First-principles data

Rb3HfAsS2 (Cm) | PBE | computed direct band gap: 0.88 eV
Mo1 P1 Zr1 (#189) | PBE | total magnetic moment per atom: 0.00 μB/atom